[r²SCAN on r²SCAN+rVV10 geometries] fluorosilicate glass (SiOF) with 7% F (modelled as Si36F8O68), one NH3 molecule, at one cell's bottleneck, in a ring of 8 Si and 8 O atoms, centred 1.71 Å from the nearest atom of the undisturbed glass, closest contact H to O 2.15 Å (remark: not checked against measurements; the glass is a bond-switching model; a lower path may be missing): E_TS − E_gas for permeation (TS: highest point of the easiest path through the glass, gas: free-gas reference state) = 0.70 eV, diffusion barrier (highest point on the lowest-barrier path through the glass, relative to the lowest-energy site) = 1.09 eV
[r²SCAN+rVV10] a-SiC:H with 42 at.% H (modeled as Si40C44H60), one CO2 molecule, at one cell's bottleneck, centred 1.45 Å from the nearest atom of the undisturbed glass, closest contact O to H 2.07 Å (remark: not checked against measurements; the glass is a bond-switching model; for the intact gas, which may also react with the glass; the barrier is only a lower bound for its path): E_TS − E_gas for permeation (TS: highest point of the easiest path through the glass, gas: free-gas reference state) = 1.73 eV, diffusion barrier (highest point on the lowest-barrier path through the glass, relative to the lowest-energy site) = 2.17 eV, ZPE correction to the activation energy of permeation = 0.04 eV